We ran harmonic transition-state theory on r²SCAN+rVV10//rev-vdW-DF2 on the reaction CCHCHCHC* → CCHCHCC* + H* on Al/Ir-terminated IrAl(110) precovered with 15.6 Al per nm² (1.02 nm² cell) (remark: the same calculation in rev-vdW-DF2 missed its lab check on clean surfaces' barriers; the surface itself rearranges) and found that its log10(kf/s⁻¹) at 200 °C is -7.4, its log10(kf/s⁻¹) at 300 °C is -3.8, its log10(kf/s⁻¹) at 400 °C is -1.3 and its common logarithm of the rate constant of the back reaction in s⁻¹ per site, at 300 °C and unit coverages is 1.4. When an O atom (bonded to H and C, and to Ti of the surface) of intact adsorbed EtOH on clean anatase TiO2(101) (coverage 0.86 per nm²) is calculated with r²SCAN ΔSCF on r²SCAN+rVV10 geometries (remark: not checked against measurements), the O 1s binding energy shift referenced to O bonded to H and C in gaseous ethanol is 0.09 eV, the initial-state part of the O 1s shift (relative to O bonded to H and C in gaseous EtOH) is 2.03 eV and the final-state (screening) part of the O 1s shift (relative to O bonded to H and C in gaseous EtOH) is -1.94 eV. When vacancy-assisted Ag migration in cubic RuSi [Pm-3m] (on Ru's site, paired with a vacancy of Ru) is calculated with RPBE on r²SCAN geometries (remark: the same calculation in r2SCAN missed its lab check; may not be converged with the cell's size; an upper bound), the diffusion activation energy at constant vacancy concentration is 3.06 eV. When hexagonal C [P63/mmc] (graphitic structure, in shear on (0001) along [2-1-10], other stresses relaxed) is calculated with r²SCAN+rVV10, the gap between the layers (at 0% shear strain) is 3.333 Å, the gap between the layers (at 1.4% shear strain) is 3.334 Å, the gap between the layers (at 3.5% shear strain) is 3.335 Å, the gap between the layers (at 7% shear strain) is 3.341 Å, the gap between the layers (at 8.8% shear strain) is 3.346 Å and the gap between the layers (at 10.1% shear strain) is 3.350 Å. We ran optB86b-vdW on r²SCAN geometries on an Os atom occupying a vanadium lattice site (Os_V) in hexagonal VN [P-6m2] (remark: not checked against measurements) and found that its dissolution energy of Os with elemental bulk Os and V as reference states is 3.72 eV. We ran r²SCAN with HSE06 band edges on a Pd atom occupying a Hf lattice site (Pd_Hf) in ordered Hf0.5Zr0.5O2 [P21] (an ordered alloy) (remark: such peaks were too low in GaN) and found that its emission maximum assuming radiative hole capture by a center of charge -2 is 1.73 eV. We ran HSE06 ΔSCF on a Ga atom (bonded to 3 O at 1.82 to 1.96 Å and 1 Zn at 2.40 Å; 2.0 Å from the defect's centre; 2.6 Å into the amorphous InGaZn4O7 from the interface) at an O vacancy (charge 0; 2.0 Å into the amorphous InGaZn4O7 from the interface) in a stack of bilayer of a-HfO2 on top of a-InGaZn4O7 (remark: atoms' shifts narrowly missed their lab check; one small model of the interface; includes a wider rearrangement of the stack; atoms move off their sites) and found that its ΔBE(Ga 2p) vs. the interior mean of defect-free amorphous InGaZn4O7 is -0.80 eV. We ran PBEsol on the band of the rock of CH3 bonded to N (mixed with the antisymmetric deformation of CH3 bonded to N; the highest in wavenumber of 4 such; 3 modes per cell) at the reacting site after the step Hf(NMe2)4 → Hf(NMe2)3* + NMe2* on adsorbate-free Ir(111) (1.0 nm² cell) (remark: not checked against measurements; the product may have lower forms) and found that its IR band intensity per simulation cell (electric field along the surface normal) is 9.0 km/mol. When N on O's site next to Y on Zr's site in monoclinic ZrO2 [P21/c] (in its lowest form at each charge) is calculated with DD-r²SCAN (remark: not checked against measurements), the relaxation volume in charge state +3 with the Fermi level at the valence band maximum is 12.8 Å3 and the relaxation volume for q = +3, EF at the CBM is 13.8 Å3. When an O atom (bonded to 3 In; 2.90 Å from the defect) at an O vacancy with one H 2.8 Å away (charge -1; as H on metal; the missing O was bonded to 3 In; the metals nearest to the vacant site are In at 1.9 Å, In at 2.0 Å, In at 2.5 Å, In at 3.1 Å and In at 3.2 Å) in non-crystalline In–Ga–Zn oxide with [In]:[Ga]:[Zn] = 4:2:3 is calculated with r2SCAN (remark: such values missed their lab check; a learned potential made the glass; metals trap two of the electrons, and in HSE06 such forms are almost never as stable as charge +1), the ¹⁷O C_Q is 5.21 MHz and the EFG asymmetry parameter η is 0.23. When TiCpCl3 adsorbed on Al-terminated γ-TiAl(110) precovered with 7.3 Cl per nm² (1.37 nm² cell) is calculated with optB88-vdW//rev-vdW-DF2 (remark: the same calculation in rev-vdW-DF2 missed its lab check on clean surfaces; the surface itself rearranges; the layer rearranges into a lower form than its reference; the search may have missed a lower arrangement of the layer; may include a further rebuilding of the surface; the layer is metastable), the surface binding energy of the adsorbate, Eb (negative if bound) is -1.28 eV and the adsorption energy difference from the bare surface (positive if weaker) is -0.21 eV. We ran r²SCAN+rVV10//rev-vdW-DF2 on the reaction HfHCp(NH)Cl* → HfHCpCl* + NH* on Hf/N-terminated HfN(100) (remark: this method puts whole depositions too far uphill) and found that its ΔE_rxn (species adsorbed separately) is 1.40 eV. We ran DD-PBE0 on HSE06 geometries on N at a substitutional site complexed with In at a substitutional site (N_Ge–In_Ge) in Ge (at the measured lattice, charge -1, spin 1/2, about C3v symmetry) (remark: the cell is far too small for this state; sensitive to the k-mesh) and found that its total spin population on the Ge atoms is 0.93 electrons, its total spin population on the In atoms is 0.02 electrons and its total spin population on the N atoms is 0.05 electrons. When oxygen vacancy (V_O) close to the interface between amorphous Al2O3 and amorphous SiO2 (0.5 Å into the amorphous SiO2 from interface 1, total charge 0, reaction: the O vacancy + H2 → 2 H on its cations) is calculated with RPBE (remark: one path at one site in one model; not checked against measurements), the energy barrier from the initial state to the transition state is 2.58 eV, the Ea,rev is 2.53 eV and the reaction energy, ΔE is 0.05 eV. We ran HISS on an N dangling bond (backed by two Si) with Se in place of the N near the interface of Si3N4 on the polar faces of GaN (5.4 Å into the amorphous Si3N4 from interface 1, the Ga face, (0001), of GaN against Si3N4) (remark: one site in one model; a metastable level in HSE06; the same calculation in HSE06 missed its lab check) and found that its thermodynamic charge transition level ε(+1/0) referenced to the GaN valence band maximum is 1.40 eV. We ran BEEF-vdW on rev-vdW-DF2 geometries on an ordered monolayer of the amine C6H7N (R-NH2 → RNH2*, R = phenyl) on bare Ni(111) substrate (3.85 molecules per nm², 2 per cell) (remark: not checked against measurements) and found that its per-molecule reaction energy ΔEr (from the uncoated surface and gaseous reactant, ΔEr < 0 favorable) is -0.63 eV and its bare-surface work function Φ0 is 5.28 eV.